Calculated properties

compound & symmetry & method & remark & energy of mixing from BiTaO4 and BiNbO4 in the Pmn21 structure [meV/atom] \\
\hline
Bi$_2$TaNbO$_8$ & No. 6 & SevenNet-0 (machine-learned potential) & doubtful: the cell and its end members may not have kept one structure & -1.101 \\